DFT results

crystal  system  functional  shorter reacting Ti–Cl bond distance at the saddle point [Å]  larger reactive Ti-Cl separation at the transition state [Å]
bare (100) face of TiN  reaction TiCl4 → TiCl3* + Cl* at a full inhibitor layer of acetylacetone (enol) (bound by Hacac → C5H7O2* + ½ H2; 3.4 per nm²), supercell area of 1.78 nm²  r2SCAN+rVV10  2.47  2.93